At the DFT-PBEsol level, Mg1 Na1 Sb1 (P4/nmm) shows a formation energy of -0.5 eV/atom. According to BEEF-vdW, Nb1 Pt1 (P4/mmm) has a formation energy of -0.6 eV/atom. According to SevenNet-l3i5 (machine-learned potential), Al1 Ga3 O8 Zn2 (R-3m) has a shear modulus (Hill average) of 76.07 GPa, a Young's modulus (Hill average) of 199.1 GPa, an elastic constant C11 of 297.1 GPa, an elastic constant C12 of 126.7 GPa, an elastic constant C13 of 101.1 GPa and an elastic constant C33 of 306.6 GPa. According to DFT-r2SCAN, Hf1 Mn1 Pd1 Ti1 (P4mm) has a density of 10.39 g/cm³, a mean distance to the nearest neighbour of 2.655 Å, a lattice constant a of 3.104 Å, a lattice constant c of 6.431 Å and a mean distance from the Pd site to its 14 nearest neighbours of 2.950 Å.